Within HSE06, indium [I4/mmm] (remark: not checked against measurements) is found to have a Fermi surface area summed over both spins of 41.7 Å⁻², a mean Fermi velocity of 18.3 ×10⁵ m/s and a density of states at the Fermi level of 0.377 states/(eV atom).
Within r2SCAN, LaCu<sub>2</sub> [P6/mmm] (remark: not checked against measurements) is found to have a Fermi surface area summed over both spins of 27.0 Å⁻², a mean Fermi velocity of 6.38 ×10⁵ m/s and a density of states at the Fermi level of 0.569 states/(eV atom).
rock-salt titanium mononitride was studied in r2SCAN (remark: not checked against measurements), where its Fermi surface area summed over both spins equals 50.9 Å⁻², its mean Fermi velocity equals 7.59 ×10⁵ m/s and its density of states at the Fermi level equals 0.407 states/(eV atom).
Within r2SCAN + SOC, LiNi<sub>2</sub>Si [Fm-3m] (remark: not checked against measurements) is found to have a Fermi surface area summed over both spins of 48.2 Å⁻², a mean Fermi velocity of 6.24 ×10⁵ m/s and a density of states at the Fermi level of 0.542 states/(eV atom).
ScCo<sub>2</sub>Si<sub>2</sub> [I4/mmm] was studied in RPBE (remark: not checked against measurements), where its Fermi surface area summed over both spins equals 21.1 Å⁻², its mean Fermi velocity equals 4.28 ×10⁵ m/s and its density of states at the Fermi level equals 0.546 states/(eV atom).
Li<sub>2</sub>Pt [P6/mmm] was studied in LAK (remark: not checked against measurements; the lattice has imaginary phonons at 295 K in one or more functionals), where its Fermi surface area summed over both spins equals 22.7 Å⁻², its mean Fermi velocity equals 9.61 ×10⁵ m/s and its density of states at the Fermi level equals 0.215 states/(eV atom).
Within r2SCAN + SOC, V<sub>2</sub>B<sub>3</sub> [Cmcm] (remark: not checked against measurements) is found to have a Fermi surface area summed over both spins of 30.2 Å⁻², a mean Fermi velocity of 4.38 ×10⁵ m/s and a density of states at the Fermi level of 0.393 states/(eV atom).
Ti<sub>3</sub>B<sub>4</sub> [Immm] was studied in r2SCAN (remark: not checked against measurements), where its Fermi surface area summed over both spins equals 21.8 Å⁻², its mean Fermi velocity equals 4.77 ×10⁵ m/s and its density of states at the Fermi level equals 0.297 states/(eV atom).
Li<sub>2</sub>PdAl [F-43m] was studied in r2SCAN + SOC (remark: not checked against measurements), where its Fermi surface area summed over both spins equals 36.9 Å⁻², its mean Fermi velocity equals 9.72 ×10⁵ m/s and its density of states at the Fermi level equals 0.348 states/(eV atom).
L10 PtCd was studied in LAK (remark: not checked against measurements), where its Fermi surface area summed over both spins equals 27.1 Å⁻², its mean Fermi velocity equals 12.5 ×10⁵ m/s and its density of states at the Fermi level equals 0.256 states/(eV atom).
Within PBEsol, Heusler Au<sub>2</sub>ScAl (remark: not checked against measurements; the lattice has imaginary phonons at 295 K in one or more functionals) is found to have a Fermi surface area summed over both spins of 30.1 Å⁻², a mean Fermi velocity of 7.84 ×10⁵ m/s and a density of states at the Fermi level of 0.482 states/(eV atom).
Within LAK, MgPd5P [P4/mmm] (remark: not checked against measurements) is found to have a Fermi surface area summed over both spins of 17.0 Å⁻², a mean Fermi velocity of 6.77 ×10⁵ m/s and a density of states at the Fermi level of 0.249 states/(eV atom).
Within r2SCAN + SOC, ZrSi2-type LuGe<sub>2</sub> (remark: not checked against measurements) is found to have a Fermi surface area summed over both spins of 23.4 Å⁻², a mean Fermi velocity of 8.78 ×10⁵ m/s and a density of states at the Fermi level of 0.377 states/(eV atom).
B2 rhodium aluminide [Pm-3m] was studied in LAK (remark: not checked against measurements), where its Fermi surface area summed over both spins equals 17.0 Å⁻², its mean Fermi velocity equals 8.74 ×10⁵ m/s and its density of states at the Fermi level equals 0.211 states/(eV atom).
Au<sub>3</sub>Cd [Pm-3m] was studied in PBEsol (remark: not checked against measurements), where its Fermi surface area summed over both spins equals 34.5 Å⁻², its mean Fermi velocity equals 12.5 ×10⁵ m/s and its density of states at the Fermi level equals 0.302 states/(eV atom).
Pd<sub>2</sub>B [Pnnm] was studied in TASK (remark: not checked against measurements), where its Fermi surface area summed over both spins equals 25.8 Å⁻², its mean Fermi velocity equals 8.92 ×10⁵ m/s and its density of states at the Fermi level equals 0.250 states/(eV atom).
CrB-type niobium monoboride was studied in TASK (remark: not checked against measurements), where its Fermi surface area summed over both spins equals 21.3 Å⁻², its mean Fermi velocity equals 7.40 ×10⁵ m/s and its density of states at the Fermi level equals 0.215 states/(eV atom).
SrAu<sub>5</sub> [P6/mmm] was studied in RPBE (remark: not checked against measurements), where its Fermi surface area summed over both spins equals 23.8 Å⁻², its mean Fermi velocity equals 9.83 ×10⁵ m/s and its density of states at the Fermi level equals 0.359 states/(eV atom).
Within TASK, Zr<sub>2</sub>Ni<sub>2</sub>Sn [P4/mbm] (remark: not checked against measurements; the lattice has imaginary phonons at 295 K in one or more functionals) is found to have a Fermi surface area summed over both spins of 18.0 Å⁻², a mean Fermi velocity of 5.08 ×10⁵ m/s and a density of states at the Fermi level of 0.401 states/(eV atom).
Within PBEsol, orthorhombic nickel monosilicide [Pnma] (remark: not checked against measurements) is found to have a Fermi surface area summed over both spins of 24.3 Å⁻², a mean Fermi velocity of 7.35 ×10⁵ m/s and a density of states at the Fermi level of 0.252 states/(eV atom).
Mo<sub>3</sub>B<sub>2</sub> [P4/mbm] was studied in RPBE (remark: not checked against measurements), where its Fermi surface area summed over both spins equals 33.9 Å⁻², its mean Fermi velocity equals 5.54 ×10⁵ m/s and its density of states at the Fermi level equals 0.499 states/(eV atom).
Within LAK, L12 VRh<sub>3</sub> (remark: not checked against measurements) is found to have a Fermi surface area summed over both spins of 32.5 Å⁻², a mean Fermi velocity of 6.12 ×10⁵ m/s and a density of states at the Fermi level of 0.496 states/(eV atom).
Within RPBE, YNi<sub>4</sub>B [P6/mmm] (remark: not checked against measurements) is found to have a Fermi surface area summed over both spins of 18.2 Å⁻², a mean Fermi velocity of 4.00 ×10⁵ m/s and a density of states at the Fermi level of 0.396 states/(eV atom).
NiAs-type IrSn was studied in PBEsol (remark: not checked against measurements), where its Fermi surface area summed over both spins equals 27.9 Å⁻², its mean Fermi velocity equals 8.98 ×10⁵ m/s and its density of states at the Fermi level equals 0.390 states/(eV atom).
CaCu<sub>2</sub>Ge<sub>2</sub> [I4/mmm] was studied in TASK (remark: not checked against measurements), where its Fermi surface area summed over both spins equals 24.1 Å⁻², its mean Fermi velocity equals 9.56 ×10⁵ m/s and its density of states at the Fermi level equals 0.275 states/(eV atom).
Within r2SCAN + SOC, PdAl [P2<sub>1</sub>3] (remark: not checked against measurements) is found to have a Fermi surface area summed over both spins of 16.4 Å⁻², a mean Fermi velocity of 6.61 ×10⁵ m/s and a density of states at the Fermi level of 0.245 states/(eV atom).
Within r2SCAN, beta1-Cu<sub>3</sub>Al [Fm-3m] (remark: not checked against measurements; the lattice has imaginary phonons at 295 K in one or more functionals) is found to have a Fermi surface area summed over both spins of 42.6 Å⁻², a mean Fermi velocity of 12.5 ×10⁵ m/s and a density of states at the Fermi level of 0.256 states/(eV atom).
L10 NiZn was studied in r2SCAN (remark: not checked against measurements), where its Fermi surface area summed over both spins equals 31.2 Å⁻², its mean Fermi velocity equals 8.37 ×10⁵ m/s and its density of states at the Fermi level equals 0.272 states/(eV atom).
Within TASK, titanium silicocarbide MAX phase (remark: not checked against measurements) is found to have a Fermi surface area summed over both spins of 20.6 Å⁻², a mean Fermi velocity of 5.94 ×10⁵ m/s and a density of states at the Fermi level of 0.350 states/(eV atom).
Within LAK, Heusler LiNi<sub>2</sub>Sn (remark: not checked against measurements; the lattice has imaginary phonons at 295 K in one or more functionals) is found to have a Fermi surface area summed over both spins of 41.4 Å⁻², a mean Fermi velocity of 6.05 ×10⁵ m/s and a density of states at the Fermi level of 0.601 states/(eV atom).
CaPt5 [P6/mmm] was studied in r2SCAN (remark: not checked against measurements), where its Fermi surface area summed over both spins equals 26.1 Å⁻², its mean Fermi velocity equals 6.27 ×10⁵ m/s and its density of states at the Fermi level equals 0.510 states/(eV atom).
Within TASK, Pd<sub>2</sub>In<sub>3</sub> [P-3m1] (remark: not checked against measurements) is found to have a Fermi surface area summed over both spins of 20.6 Å⁻², a mean Fermi velocity of 11.0 ×10⁵ m/s and a density of states at the Fermi level of 0.248 states/(eV atom).